Calculated properties

[ωB97M-V/SMD//B3LYP-D4] Si–O bond cleavage in Si(OSiH3)3-OH (a cluster model of SiO2) by H2F3⁻ in aqueous solution, 3 extra explicit H2O, [etchant] = 1 M, associative alternative to the lowest pathway found (remark: this method missed its lab check): activation free energy at 25 °C (largest rise from the reactants or any earlier minimum) = 51.0 kJ mol⁻¹
[LC-ωPBE-D3(BJ)/SMD//B3LYP-D4] cleavage of the Si–Ge bond by aqueous F⁻ in the Si(OH)3-GeH3 cluster model of SiGe, with 3 extra explicit water molecules and 1 M etchant, via an associative route (remark: this method missed its lab check; ωB97M-V's barriers for Ge and SiGe are far above those from measured etch rates): activation free energy at 25 °C (largest rise from the reactants or any earlier minimum) = 54.4 kJ mol⁻¹, base-10 logarithm of the per-bond Eyring rate in s⁻¹ at 25 °C and an etchant concentration of 1 mol L⁻¹ = 3.3
[ωB97M-V/SMD//B3LYP-D4] the aqueous cleavage of the Ga-O bond of Ga(OH)2(H2O)-OIn(OH)2(H2O) (a cluster model of an oxide of In, Ga, Zn or Sn, such as IGZO or ITO) by oxalic acid, 3 further explicit waters, etchant at 1 mol/L, a path on which the metal first binds the new group (remark: this method missed its lab check; the metal has fewer neighbors than in many solids, so may react far more easily than its film; the metal may hold too few waters; ωB97M-V's barriers on metals are below measured ones; forms with a further bridge, which can be much lower, were left out): activation free energy at 25 °C (largest rise from the reactants or any earlier minimum) = 42.9 kJ mol⁻¹, base-10 logarithm of the per-bond Eyring rate in s⁻¹ at 25 °C and an etchant concentration of 1 mol L⁻¹ = 5.3
[ωB97M-V/C-PCM//B3LYP-D4] hydrolytic Si–N scission by the acid H3O⁺(aq) in a Si(OH)3-NHSi(OH)3 cluster representing silicon nitride, with 3 extra explicit water molecules and 1 M etchant, via an associative route (remark: this method missed its lab check; ωB97M-V's Si-N barriers are far below those from measured etch rates): activation free energy at 25 °C (largest rise from the reactants or any earlier minimum) = 31.3 kJ mol⁻¹, base-10 logarithm of the per-bond Eyring rate in s⁻¹ at 25 °C and an etchant concentration of 1 mol L⁻¹ = 7.3
[r2SCAN-D4/SMD//B3LYP-D4] wet-chemical scission of the titanium silicate model compound Ti(OH)3–OSi(OH)3 at its Ti–O bond by aqueous H2O2 along a pathway that conserves the O–O bond, plus 3 explicit H2O, etchant conc. 1 M, route beginning with attachment of the incoming group to the metal (remark: this method missed its lab check; a lower path may exist; the metal has fewer neighbors than in many solids, so may react far more easily than its film; the metal may hold too few waters; ωB97M-V's barriers on metals are below measured ones; forms with a further bridge, which can be much lower, were left out): activation free energy at 25 °C (largest rise from the reactants or any earlier minimum) = 41.2 kJ mol⁻¹, base-10 logarithm of the per-bond Eyring rate in s⁻¹ at 25 °C and an etchant concentration of 1 mol L⁻¹ = 5.6
[ωB97M-V/C-PCM//B3LYP-D4] cleavage of the Ge–Si bond by aqueous F⁻ in the GeH3-SiH3 cluster model of SiGe, adduct-free direct pathway, 1 M etchant, 3 added explicit waters (remark: this method missed its lab check; ωB97M-V's barriers for Ge and SiGe are far above those from measured etch rates): activation free energy at 25 °C (largest rise from the reactants or any earlier minimum) = 159.3 kJ mol⁻¹, base-10 logarithm of the per-bond Eyring rate in s⁻¹ at 25 °C and an etchant concentration of 1 mol L⁻¹ = -15.1
[LC-ωPBE-D3(BJ)/SMD//B3LYP-D4] the aqueous cleavage of the Si-Br bond of Si(SiH3)3-Br (a cluster model of silicon after a halogen's etch) by HF, no further explicit waters, etchant at 1 mol/L, direct path with no adduct (remark: this method missed its lab check): activation free energy at 25 °C (largest rise from the reactants or any earlier minimum) = 164.6 kJ mol⁻¹, base-10 logarithm of the per-bond Eyring rate in s⁻¹ at 25 °C and an etchant concentration of 1 mol L⁻¹ = -16.0
[ωB97M-V/SMD//B3LYP-D4] the aqueous cleavage of the Si-Si bond of SiH(OH)-SiH2 in the ring SiH(OH)(SiH2)4 (a cluster model of amorphous silicon) by HF2⁻, 3 further explicit waters, etchant at 1 mol/L, associative path (remark: this method missed its lab check): activation free energy at 25 °C (largest rise from the reactants or any earlier minimum) = 47.7 kJ mol⁻¹, base-10 logarithm of the per-bond Eyring rate in s⁻¹ at 25 °C and an etchant concentration of 1 mol L⁻¹ = 4.4, log_10 of the per-bond second-order Eyring rate constant (M⁻¹ s⁻¹) at 25 °C in the dilute limit = 4.4